Simulation summary

Task: estimate the r²SCAN+D3(BJ) result for 1T-Te₂Ti in P3̄m1 (-2.4% isotropic strain within the (0001) plane).
Answer: lowest optical phonon at the zone centre (negative if imaginary) 103.2 cm⁻¹